Relaxed structures from a DFT study of interstitial H in amorphous In-Mg oxide (In:Mg = 5:1)

They can include metastable forms and reference structures, such as a clean host or a free molecule. Learned potentials proposed many of the starting structures, and made any amorphous part.

A periodic cell (HIn50Mg10O85, charge +1), relaxed in r2SCAN:
146
Lattice="12.4123 0 0 0 12.4123 0 0 0 12.4123" pbc="T T T"
In 11.494 2.337 0.114
O 5.522 10.07 0.12
O 7.075 0.363 0.199
Mg 2.159 5.2 0.203
O 5.051 2.721 0.462
Mg 9.203 8.591 0.512
In 3.55 10.885 0.721
O 6.839 4.872 0.903
In 10.222 11.496 0.957
In 3.013 2.116 1.071
O 3.82 5.714 1.138
O 0.025 11.313 1.119
In 5.641 6.683 1.234
O 9.544 5.613 1.264
O 2.188 9.35 1.381
O 0.857 1.809 1.468
O 7.552 7.876 1.493
In 8.966 3.521 1.742
In 11.606 5.575 1.798
In 0.074 9.209 1.835
O 11.087 3.369 1.916
O 10.367 9.54 1.876
O 7.951 10.733 1.881
O 1.248 4.909 2.093
In 6.231 9.525 2.078
In 7.498 0.348 2.253
O 9.652 0.549 2.341
In 5.732 3.662 2.347
O 7.38 2.39 2.374
O 2.958 0.342 2.455
Mg 8.208 6.231 2.605
O 4.524 10.622 2.551
In 0.92 12.38 2.685
O 3.677 3.328 2.823
O 11.88 7.395 2.837
O 4.778 7.975 2.784
In 3.042 5.624 3.011
In 0.467 3.164 3.192
O 6.272 5.742 3.285
In 3.041 9.16 3.342
In 8.966 9.52 3.39
H 10.306 7.417 3.504
O 8.711 4.553 3.748
O 9.365 7.457 3.841
O 1.019 10.467 3.769
O 12.194 1.213 4.026
In 4.301 12.064 3.979
O 11.693 4.797 4.12
O 2.103 7.374 4.076
O 6.976 9.268 4.14
O 6.49 12.304 4.204
In 10.165 0.461 4.357
Mg 5.91 7.561 4.41
O 5.914 3.111 4.715
In 0.108 6.637 4.701
O 9.404 10.959 4.768
O 3.7 5.261 4.904
In 3.731 3.131 4.961
O 1.515 3.129 5.141
In 7.075 4.751 5.136
O 3.524 10.415 5.139
In 10.102 3.902 5.187
O 4.016 1.077 5.342
O 8.885 1.996 5.284
In 6.746 1.426 5.674
O 7.128 6.72 5.716
In 7.379 10.651 5.704
In 1.507 10.594 5.85
In 3.025 6.948 6.024
O 11.277 7.734 6.009
In 0.274 1.636 6.137
In 9.16 7.285 6.072
O 4.862 7.975 6.069
O 11.006 0.051 6.258
O 9.31 5.257 6.566
O 1.072 6.125 6.579
O 8.774 9.222 6.605
O 11.049 2.847 6.719
Mg 10.353 10.48 6.735
O 1.488 0.088 6.845
O 2.178 8.761 6.884
O 7.928 12.381 6.896
O 3.604 3.089 7.123
In 1.892 4.283 7.243
O 12.296 10.199 7.212
In 9.557 1.21 7.325
In 4.304 9.604 7.295
In 3.54 0.905 7.365
O 6.643 4.496 7.453
In 5.851 6.606 7.497
In 0.266 8.095 7.516
O 6.304 10.345 7.516
O 5.75 1.335 7.562
O 3.83 5.839 7.635
O 0.883 2.587 8.086
O 3.449 11.312 8.12
Mg 7.967 9.296 8.413
In 8.562 4.814 8.479
O 7.675 7.153 8.468
Mg 6.652 12.204 8.54
In 5.274 3.178 8.555
In 0.264 11.823 8.591
O 9.119 2.741 8.801
O 10.982 0.641 8.906
In 11.3 2.938 8.931
O 9.836 10.092 8.925
O 4.485 8.099 8.993
O 1.792 4.803 9.313
O 3.716 1.668 9.468
O 10.678 5.01 9.488
O 12.399 7.74 9.526
In 3.471 6.206 9.669
O 8.158 0.074 9.944
O 4.862 4.723 9.955
In 1.885 2.572 10.121
Mg 9.959 11.791 10.109
In 3.346 11.946 10.11
O 1.38 0.345 10.191
In 0.18 5.73 10.231
O 7.09 9.312 10.241
O 5.499 11.821 10.235
O 6.517 2.54 10.343
O 0.018 10.466 10.325
O 7.913 5.134 10.519
In 10.796 8.998 10.46
Mg 8.41 1.984 10.555
In 7.496 7.223 10.578
O 12.295 2.93 10.732
In 5.017 9.04 10.77
O 3.059 9.985 11.096
O 2.103 6.75 11.19
In 1.358 8.754 11.195
O 9.466 7.471 11.294
In 7.318 11.081 11.411
In 5.458 1.151 11.531
In 6.077 4.245 11.519
In 9.816 5.221 11.548
O 5.629 7.112 11.551
Mg 0.253 11.948 11.623
O 10.883 0.396 11.815
O 9.396 10.355 11.761
O 2.415 3.4 11.95
O 9.428 3.081 12.039
O 11.91 5.379 12.137
O 3.535 0.318 12.169
O 12.043 8.528 12.265

A periodic cell (HIn50Mg10O85, charge +1), relaxed in HSE06:
146
Lattice="12.4123 0 0 0 12.4123 0 0 0 12.4123" pbc="T T T"
In 11.498 2.326 0.108
O 5.508 10.054 0.127
O 7.034 0.324 0.232
Mg 2.18 5.194 0.194
O 5.032 2.719 0.447
Mg 9.158 8.633 0.513
In 3.556 10.882 0.729
O 6.795 4.87 0.877
In 10.238 11.495 0.963
In 3.002 2.105 1.069
O 0.025 11.313 1.13
O 3.799 5.76 1.153
In 5.642 6.683 1.248
O 9.538 5.584 1.271
O 2.192 9.386 1.442
O 0.855 1.808 1.486
O 7.546 7.877 1.512
In 8.979 3.521 1.745
In 11.61 5.567 1.784
In 0.079 9.202 1.808
O 11.088 3.363 1.899
O 10.369 9.537 1.87
O 7.943 10.724 1.902
O 1.24 4.892 2.091
In 6.231 9.531 2.09
In 7.5 0.342 2.265
O 7.39 2.395 2.344
In 5.731 3.644 2.309
O 9.642 0.509 2.364
O 2.953 0.346 2.457
Mg 8.221 6.239 2.614
O 4.537 10.641 2.553
In 0.925 12.373 2.695
O 3.696 3.326 2.812
O 11.899 7.38 2.815
O 4.808 7.996 2.796
In 3.023 5.605 3.011
In 0.447 3.154 3.193
O 6.28 5.734 3.267
In 3.061 9.162 3.358
In 8.973 9.534 3.387
H 10.317 7.429 3.497
O 8.716 4.551 3.773
O 9.384 7.476 3.837
O 1.002 10.505 3.804
O 12.182 1.206 4.028
In 4.294 12.068 3.982
O 11.688 4.792 4.125
O 2.119 7.368 4.075
O 6.998 9.283 4.16
O 6.479 12.331 4.202
In 10.167 0.453 4.371
Mg 5.934 7.584 4.418
O 5.912 3.092 4.722
In 0.123 6.628 4.683
O 9.405 10.953 4.78
O 3.689 5.247 4.891
In 3.726 3.121 4.951
O 1.505 3.114 5.132
In 7.044 4.747 5.089
O 3.519 10.412 5.128
In 10.102 3.923 5.218
O 3.947 1.071 5.335
O 8.896 1.991 5.289
In 6.771 1.428 5.675
O 7.151 6.696 5.702
In 7.402 10.643 5.726
In 1.513 10.6 5.856
In 3.043 6.94 6.016
O 11.305 7.716 5.995
In 0.273 1.627 6.133
In 9.182 7.287 6.058
O 4.878 7.973 6.083
O 11.001 0.047 6.264
O 9.369 5.292 6.61
O 1.099 6.113 6.556
O 8.794 9.207 6.626
O 11.05 2.835 6.716
Mg 10.364 10.479 6.746
O 1.475 0.085 6.864
O 2.182 8.755 6.869
O 7.93 12.39 6.901
O 3.594 3.101 7.11
In 1.871 4.267 7.231
O 12.304 10.196 7.217
In 9.567 1.206 7.324
In 4.309 9.591 7.322
In 3.538 0.906 7.361
O 5.745 1.347 7.543
O 6.66 4.489 7.451
In 5.874 6.586 7.474
In 0.278 8.095 7.495
O 6.31 10.344 7.514
O 3.87 5.86 7.627
O 0.868 2.592 8.086
O 3.477 11.319 8.12
Mg 7.958 9.296 8.425
In 5.263 3.183 8.537
In 8.567 4.805 8.475
O 7.633 7.17 8.48
Mg 6.644 12.218 8.539
In 0.254 11.825 8.596
O 9.13 2.742 8.79
O 10.977 0.636 8.906
In 11.301 2.936 8.933
O 4.423 8.127 9.032
O 9.825 10.09 8.952
O 1.777 4.814 9.29
O 3.686 1.667 9.437
O 10.689 4.996 9.502
O 12.398 7.74 9.501
In 3.462 6.199 9.64
O 4.845 4.714 9.946
O 8.151 0.088 9.961
In 1.876 2.562 10.12
Mg 9.947 11.797 10.115
In 3.353 11.948 10.111
O 1.384 0.327 10.193
In 0.179 5.738 10.225
O 5.499 11.854 10.238
O 6.506 2.542 10.345
O 7.073 9.317 10.256
O 0.014 10.464 10.306
Mg 8.406 2.004 10.536
O 7.928 5.144 10.504
In 10.793 9.005 10.471
In 7.5 7.23 10.579
O 12.293 2.908 10.732
In 5.007 9.015 10.8
In 1.359 8.751 11.123
O 3.047 9.989 11.112
O 2.103 6.748 11.161
O 9.456 7.49 11.311
In 7.304 11.09 11.401
In 5.466 1.151 11.549
In 6.07 4.25 11.494
In 9.813 5.217 11.548
O 5.657 7.11 11.568
Mg 0.255 11.927 11.621
O 10.898 0.391 11.832
O 9.381 10.377 11.777
O 2.403 3.388 11.948
O 9.432 3.081 12.038
O 11.889 5.408 12.123
O 3.543 0.307 12.171
O 12.079 8.556 12.237

A periodic cell (HIn50Mg10O85, charge +1), relaxed in r2SCAN:
146
Lattice="12.4123 0 0 0 12.4123 0 0 0 12.4123" pbc="T T T"
In 11.473 2.381 0.129
O 5.516 10.109 0.114
O 7.105 0.418 0.167
Mg 2.21 5.215 0.2
O 5.051 2.755 0.473
Mg 9.457 7.998 0.732
In 3.532 10.91 0.725
O 6.928 4.853 0.927
In 10.161 11.471 0.929
In 3.004 2.135 1.082
O 3.882 5.68 1.146
O 12.389 11.338 1.131
O 9.587 5.931 1.243
In 5.681 6.691 1.255
O 2.168 9.381 1.392
O 0.828 1.865 1.49
O 7.548 7.867 1.564
In 8.899 3.591 1.713
In 11.636 5.624 1.79
O 10.322 9.485 1.831
O 11.034 3.474 1.896
In 0.057 9.258 1.865
O 7.926 10.789 1.865
O 1.265 4.952 2.08
In 6.229 9.546 2.052
In 7.492 0.385 2.24
O 9.652 0.553 2.324
O 7.364 2.412 2.404
In 5.714 3.684 2.367
O 2.919 0.352 2.451
O 4.518 10.644 2.548
In 0.873 0.007 2.688
Mg 8.188 6.251 2.689
O 3.66 3.337 2.838
O 4.756 7.985 2.777
O 11.88 7.433 2.863
In 3.057 5.67 3.013
In 0.458 3.212 3.197
O 6.247 5.742 3.295
In 3.036 9.186 3.343
In 8.932 9.551 3.35
H 10.298 7.447 3.556
O 8.712 4.577 3.706
O 0.974 10.503 3.77
O 9.355 7.493 3.876
O 12.159 1.268 4.025
In 4.281 12.091 3.972
O 11.694 4.831 4.123
O 2.096 7.403 4.083
O 6.95 9.298 4.121
O 6.466 12.333 4.199
In 10.137 0.482 4.345
Mg 5.885 7.596 4.409
O 5.905 3.151 4.735
In 0.098 6.671 4.725
O 9.384 10.977 4.743
O 3.681 5.29 4.911
In 3.716 3.161 4.973
O 3.495 10.444 5.13
O 1.498 3.157 5.152
In 10.099 3.91 5.159
In 7.088 4.77 5.171
O 4.007 1.104 5.344
O 8.87 2.033 5.275
In 6.718 1.45 5.672
O 7.104 6.753 5.704
In 7.361 10.683 5.682
In 1.484 10.62 5.848
In 3.01 6.976 6.036
In 0.249 1.657 6.139
In 9.131 7.315 6.098
O 11.252 7.737 6.051
O 4.843 8.012 6.072
O 10.977 0.077 6.248
O 9.223 5.248 6.51
O 1.062 6.155 6.595
O 8.746 9.259 6.591
O 11.033 2.881 6.718
Mg 10.333 10.508 6.748
O 1.471 0.117 6.845
O 7.906 0.005 6.876
O 2.161 8.79 6.893
O 3.584 3.119 7.131
In 1.865 4.303 7.244
O 12.283 10.231 7.216
In 9.535 1.24 7.321
In 4.285 9.637 7.302
In 3.523 0.934 7.37
O 6.616 4.534 7.473
In 5.84 6.647 7.499
In 0.248 8.132 7.546
O 6.282 10.385 7.5
O 5.728 1.372 7.568
O 3.828 5.87 7.642
O 0.867 2.607 8.092
O 3.424 11.341 8.128
O 7.683 7.189 8.446
Mg 7.956 9.349 8.398
In 8.544 4.834 8.471
Mg 6.629 12.238 8.532
In 5.247 3.213 8.572
In 0.256 11.842 8.604
O 9.105 2.77 8.807
O 10.98 0.676 8.896
In 11.288 2.96 8.93
O 9.838 10.136 8.885
O 4.482 8.124 9.004
O 1.781 4.83 9.315
O 3.693 1.694 9.472
O 10.67 5.039 9.454
O 12.389 7.78 9.556
In 3.455 6.236 9.669
O 8.13 0.125 9.901
O 4.838 4.752 9.989
In 1.862 2.594 10.128
Mg 9.929 11.845 10.087
In 3.333 11.971 10.122
O 1.363 0.369 10.207
In 0.173 5.764 10.23
O 7.073 9.351 10.217
O 5.484 11.85 10.238
O 6.498 2.582 10.349
O 0.014 10.488 10.353
O 7.899 5.181 10.511
In 10.744 9.08 10.501
Mg 8.381 2.007 10.556
In 7.503 7.282 10.564
O 12.273 2.972 10.738
In 5.008 9.067 10.78
O 3.04 10.003 11.109
O 2.1 6.772 11.21
O 9.48 7.481 11.239
In 1.321 8.776 11.215
In 7.336 11.105 11.405
In 5.453 1.178 11.534
In 6.084 4.282 11.536
In 9.817 5.242 11.505
O 5.661 7.144 11.579
O 9.429 10.506 11.637
Mg 0.214 11.989 11.636
O 10.87 0.468 11.837
O 9.392 3.158 12.049
O 2.403 3.409 11.958
O 11.879 5.398 12.123
O 3.534 0.349 12.18
O 12.006 8.521 12.305

A periodic cell (HIn50Mg10O85, charge +1), relaxed in HSE06:
146
Lattice="12.4123 0 0 0 12.4123 0 0 0 12.4123" pbc="T T T"
In 11.469 2.373 0.128
O 5.508 10.103 0.123
O 7.071 0.38 0.2
Mg 2.231 5.214 0.19
O 5.035 2.758 0.454
Mg 9.429 7.984 0.755
In 3.535 10.932 0.755
O 6.897 4.845 0.893
In 10.172 11.464 0.931
In 2.988 2.125 1.075
O 12.384 11.343 1.123
O 3.862 5.724 1.167
O 9.576 5.904 1.255
In 5.692 6.677 1.267
O 0.822 1.871 1.511
O 2.18 9.437 1.489
O 7.55 7.855 1.588
In 8.904 3.632 1.704
In 11.643 5.625 1.768
O 10.325 9.472 1.825
O 11.029 3.484 1.874
In 0.067 9.271 1.866
O 7.935 10.79 1.892
O 1.255 4.934 2.08
In 6.253 9.554 2.051
In 7.504 0.388 2.253
In 5.715 3.658 2.327
O 2.903 0.324 2.429
O 9.654 0.508 2.352
O 7.387 2.425 2.369
O 4.563 10.662 2.55
In 0.855 0.005 2.691
Mg 8.203 6.265 2.729
O 3.678 3.319 2.824
O 11.904 7.418 2.845
O 4.82 8.002 2.782
In 3.038 5.629 3.015
In 0.427 3.208 3.202
O 6.253 5.71 3.274
In 3.104 9.155 3.35
In 8.954 9.577 3.358
H 10.321 7.465 3.549
O 8.714 4.582 3.74
O 0.819 10.568 3.803
O 9.385 7.519 3.875
O 12.142 1.28 4.031
In 4.267 12.093 3.967
O 11.687 4.823 4.135
O 2.125 7.387 4.075
O 6.984 9.315 4.138
O 6.452 12.363 4.201
In 10.144 0.475 4.363
Mg 5.919 7.63 4.421
O 5.898 3.115 4.735
In 0.118 6.658 4.708
O 9.377 10.98 4.769
O 3.68 5.268 4.9
In 3.71 3.143 4.964
O 1.488 3.148 5.15
In 7.045 4.753 5.12
O 3.436 10.439 5.07
In 10.096 3.932 5.199
O 3.909 1.087 5.33
O 8.881 2.031 5.287
In 6.75 1.446 5.677
O 7.133 6.721 5.677
In 7.376 10.676 5.705
In 1.448 10.622 5.82
In 3.034 6.965 6.027
O 11.29 7.715 6.038
In 0.247 1.646 6.136
In 9.163 7.318 6.082
O 4.86 8.023 6.083
O 10.974 0.075 6.258
O 9.298 5.291 6.566
O 1.099 6.14 6.568
O 8.76 9.241 6.611
O 11.037 2.868 6.722
Mg 10.333 10.506 6.775
O 7.909 0.01 6.889
O 1.452 0.103 6.857
O 2.162 8.787 6.864
O 3.575 3.13 7.118
In 1.839 4.279 7.225
O 12.283 10.223 7.222
In 9.547 1.235 7.324
In 3.513 0.929 7.363
In 4.276 9.613 7.354
O 5.715 1.377 7.541
O 6.64 4.514 7.452
In 5.873 6.62 7.463
In 0.265 8.134 7.527
O 6.276 10.383 7.495
O 3.886 5.901 7.633
O 0.855 2.607 8.096
O 3.449 11.346 8.134
Mg 7.939 9.347 8.407
In 8.552 4.818 8.463
O 7.629 7.21 8.458
Mg 6.616 12.25 8.533
In 5.234 3.211 8.55
In 0.249 11.842 8.603
O 9.119 2.769 8.799
O 10.976 0.668 8.899
In 11.292 2.954 8.938
O 9.819 10.129 8.908
O 4.39 8.168 9.062
O 1.775 4.845 9.284
O 3.664 1.694 9.437
O 10.69 5.025 9.464
O 12.397 7.782 9.533
In 3.452 6.229 9.642
O 8.122 0.136 9.916
O 4.833 4.745 9.973
In 1.855 2.581 10.128
Mg 9.917 11.848 10.09
In 3.339 11.973 10.128
O 1.367 0.353 10.206
In 0.182 5.772 10.218
O 7.049 9.355 10.23
O 5.482 11.883 10.242
O 6.49 2.58 10.344
O 12.411 10.491 10.327
Mg 8.38 2.024 10.536
O 7.915 5.192 10.486
In 10.736 9.095 10.522
In 7.504 7.29 10.564
O 12.274 2.954 10.744
In 4.991 9.047 10.825
In 1.321 8.776 11.148
O 2.105 6.769 11.185
O 3.02 10.018 11.15
O 9.472 7.493 11.258
In 7.326 11.111 11.393
In 6.086 4.284 11.504
In 9.822 5.243 11.489
In 5.466 1.178 11.552
O 5.687 7.142 11.598
O 9.419 10.525 11.645
Mg 0.206 11.973 11.625
O 10.875 0.471 11.854
O 9.393 3.173 12.044
O 2.394 3.402 11.954
O 11.864 5.441 12.104
O 3.546 0.352 12.179
O 12.052 8.565 12.289

A periodic cell (HIn50Mg10O85, charge -1), relaxed in r2SCAN:
146
Lattice="12.4123 0 0 0 12.4123 0 0 0 12.4123" pbc="T T T"
In 11.442 2.388 0.145
Mg 2.162 5.3 0.176
O 5.59 10.129 0.163
O 7.182 0.342 0.296
O 5.079 2.782 0.541
Mg 9.384 7.932 0.78
In 3.61 11.024 0.803
O 6.932 4.805 0.928
In 10.131 11.423 0.908
In 3.015 2.243 1.033
O 12.382 11.373 1.038
O 3.801 5.824 1.15
O 9.55 5.893 1.273
In 5.708 6.645 1.325
O 0.859 1.907 1.39
O 7.564 7.842 1.6
In 0.099 9.265 1.625
In 8.887 3.647 1.724
O 10.366 9.408 1.743
O 2.156 9.754 1.734
In 11.605 5.665 1.826
O 11.032 3.486 1.914
O 1.246 4.926 2.032
O 8.088 10.754 2.014
In 6.354 9.566 2.097
O 2.989 0.394 2.387
In 7.665 0.353 2.389
O 7.43 2.375 2.439
In 0.95 0.07 2.537
O 9.842 0.4 2.48
In 5.752 3.668 2.456
O 4.686 10.712 2.574
O 12.158 7.488 2.668
O 3.614 3.389 2.829
Mg 8.232 6.261 2.828
O 4.869 8.014 2.804
In 2.982 5.676 3.009
In 0.453 3.284 3.174
O 6.262 5.719 3.267
In 3.232 9.152 3.389
In 9.088 9.344 3.423
O 8.727 4.544 3.729
In 4.309 12.174 3.939
O 12.362 1.393 3.977
O 9.368 7.38 3.966
O 0.259 11.018 3.964
O 11.701 4.996 4.092
O 2.106 7.471 4.052
O 7.006 9.268 4.168
In 10.831 12.224 4.225
O 6.503 12.348 4.247
Mg 5.935 7.527 4.449
O 5.798 3.157 4.662
In 12.338 6.943 4.67
O 3.675 5.354 4.897
O 3.266 10.605 4.928
O 9.563 10.721 4.888
In 3.675 3.224 4.984
O 1.486 3.323 5.193
In 10.137 4.068 5.191
In 7.19 4.535 5.333
O 4.035 1.147 5.357
In 6.593 1.471 5.734
O 7.019 6.553 5.748
In 7.397 10.687 5.687
O 8.366 2.678 5.801
In 1.358 10.752 5.787
In 2.97 7.038 5.98
In 9.058 7.295 6.021
In 0.249 1.779 6.11
O 11.225 8.044 6.099
O 4.831 8.073 6.083
O 11.019 0.302 6.194
O 0.99 6.284 6.538
O 9.34 5.356 6.638
O 8.553 9.148 6.638
O 11.023 2.985 6.681
O 2.166 8.913 6.712
O 7.896 0.034 6.823
O 1.468 0.216 6.837
Mg 10.317 10.069 6.811
O 3.551 3.169 7.14
In 9.475 1.365 7.188
In 1.818 4.398 7.214
O 12.272 10.322 7.239
In 3.478 0.963 7.379
In 4.249 9.618 7.429
In 5.779 6.589 7.506
O 6.231 10.434 7.515
O 5.666 1.35 7.631
O 6.561 4.503 7.57
O 3.724 5.94 7.633
In 0.349 8.216 7.581
O 0.819 2.668 8.088
O 3.408 11.369 8.168
Mg 7.814 9.296 8.418
In 8.517 4.836 8.506
O 7.569 7.154 8.504
Mg 6.634 12.243 8.541
In 5.2 3.184 8.639
In 0.207 11.97 8.554
O 10.901 0.744 8.836
O 9.081 2.787 8.836
O 9.7 10.051 8.837
In 11.243 2.967 8.941
O 4.487 8.125 9.072
H 1.932 8.86 9.09
O 1.698 4.878 9.281
O 3.632 1.739 9.45
O 12.027 7.698 9.429
O 10.62 5.004 9.509
In 3.39 6.249 9.678
O 8.127 0.112 9.919
O 4.804 4.779 9.999
Mg 9.94 11.792 10.001
In 1.825 2.648 10.112
O 1.357 0.391 10.209
In 0.103 5.818 10.236
O 7.002 9.333 10.247
O 12.127 10.672 10.223
In 3.356 12.035 10.166
O 5.502 11.912 10.283
O 6.494 2.567 10.413
O 7.862 5.175 10.55
In 10.651 9.053 10.462
Mg 8.411 1.993 10.556
In 7.45 7.268 10.601
O 12.251 2.958 10.752
In 1.324 8.876 10.757
In 4.96 9.053 10.89
O 2.02 6.788 11.172
O 9.429 7.467 11.293
O 3.072 10.115 11.274
In 7.334 11.098 11.392
In 9.785 5.232 11.527
In 6.051 4.293 11.552
O 9.394 10.488 11.608
Mg 0.121 12.035 11.568
In 5.561 1.163 11.677
O 5.639 7.135 11.655
O 10.778 0.506 11.85
O 2.454 3.516 11.894
O 9.377 3.157 12.072
O 11.841 5.434 12.144
O 12.184 8.633 12.071
O 3.593 0.444 12.188

A periodic cell (HIn50Mg10O85, charge -1), relaxed in HSE06:
146
Lattice="12.4123 0 0 0 12.4123 0 0 0 12.4123" pbc="T T T"
In 11.452 2.409 0.15
Mg 2.177 5.288 0.181
O 5.608 10.133 0.18
O 7.177 0.32 0.311
O 5.081 2.777 0.531
Mg 9.352 7.947 0.778
In 3.612 11.033 0.815
O 6.925 4.802 0.912
In 10.128 11.426 0.91
In 3.018 2.236 1.028
O 12.377 11.383 1.052
O 3.784 5.856 1.171
O 9.558 5.899 1.266
In 5.705 6.635 1.333
O 0.867 1.925 1.407
O 7.546 7.838 1.611
In 0.097 9.272 1.601
In 8.895 3.667 1.714
O 10.367 9.403 1.738
O 2.153 9.739 1.725
In 11.611 5.678 1.812
O 11.037 3.511 1.9
O 1.244 4.926 2.044
O 8.078 10.749 2.043
In 6.351 9.569 2.11
O 2.978 0.378 2.381
In 7.668 0.354 2.396
O 7.45 2.382 2.415
In 5.758 3.647 2.434
In 0.939 0.087 2.543
O 9.83 0.354 2.515
O 4.678 10.708 2.577
O 12.184 7.49 2.652
O 3.631 3.382 2.819
Mg 8.229 6.264 2.825
O 4.882 8.016 2.819
In 2.98 5.659 3.018
In 0.438 3.289 3.176
O 6.259 5.685 3.251
In 3.225 9.139 3.368
In 9.086 9.362 3.421
O 8.743 4.548 3.734
O 9.348 7.402 3.948
In 4.287 12.159 3.944
O 12.351 1.406 3.972
O 0.268 11.053 3.989
O 11.7 5.006 4.096
O 2.123 7.463 4.068
O 7.006 9.286 4.182
In 10.839 12.204 4.241
O 6.483 12.366 4.242
Mg 5.948 7.552 4.458
O 5.789 3.127 4.653
In 12.379 6.934 4.652
O 3.65 5.336 4.902
O 3.224 10.587 4.892
O 9.576 10.7 4.907
In 3.669 3.209 4.976
O 1.482 3.312 5.193
In 10.141 4.101 5.211
O 3.973 1.133 5.347
In 7.179 4.509 5.285
In 6.603 1.465 5.734
O 7.028 6.516 5.715
In 7.408 10.679 5.705
O 8.356 2.689 5.803
In 1.361 10.754 5.806
In 2.986 7.036 5.993
In 9.062 7.285 5.987
In 0.242 1.779 6.106
O 11.249 8.015 6.072
O 4.845 8.065 6.116
O 11.012 0.335 6.182
O 1.019 6.274 6.536
O 8.541 9.111 6.631
O 11.022 2.994 6.671
O 9.364 5.383 6.665
O 7.898 0.04 6.811
O 2.172 8.901 6.752
Mg 10.305 10.021 6.819
O 1.448 0.212 6.861
O 3.552 3.17 7.131
In 9.475 1.376 7.177
In 1.817 4.382 7.207
O 12.259 10.318 7.23
In 3.472 0.957 7.373
In 5.801 6.539 7.462
In 4.261 9.592 7.493
O 6.239 10.424 7.517
O 5.66 1.345 7.613
O 6.569 4.476 7.559
O 3.77 5.949 7.638
In 0.341 8.213 7.561
O 0.81 2.681 8.088
O 3.454 11.378 8.166
Mg 7.793 9.27 8.412
In 8.512 4.813 8.494
O 7.505 7.155 8.508
Mg 6.632 12.239 8.543
In 5.199 3.165 8.63
In 0.173 11.977 8.555
O 10.881 0.772 8.813
O 9.085 2.792 8.829
O 9.667 9.978 8.827
In 11.243 2.962 8.94
H 1.813 9.209 9.123
O 4.377 8.163 9.152
O 1.715 4.884 9.27
O 3.609 1.732 9.428
O 12.082 7.693 9.421
O 10.642 4.994 9.513
In 3.426 6.213 9.673
O 8.143 0.092 9.914
O 4.821 4.743 10.007
Mg 9.958 11.747 9.974
In 1.821 2.628 10.113
O 1.361 0.347 10.21
In 0.114 5.803 10.213
O 11.89 10.823 10.2
In 3.364 12.026 10.169
O 6.987 9.327 10.251
O 5.51 11.931 10.29
O 6.51 2.546 10.414
Mg 8.435 1.972 10.544
O 7.886 5.188 10.527
In 10.674 9.058 10.455
In 7.459 7.272 10.596
O 12.257 2.938 10.749
In 1.424 8.816 10.779
In 4.974 9.04 10.938
O 2.06 6.779 11.155
O 9.435 7.478 11.292
O 3.106 10.12 11.314
In 7.342 11.096 11.384
In 6.096 4.272 11.534
In 9.8 5.246 11.515
O 9.374 10.479 11.633
Mg 0.076 12.05 11.568
In 5.579 1.154 11.693
O 5.668 7.129 11.668
O 10.763 0.548 11.918
O 2.444 3.503 11.894
O 12.239 8.718 12.024
O 9.387 3.188 12.069
O 11.852 5.479 12.127
O 3.611 0.444 12.191
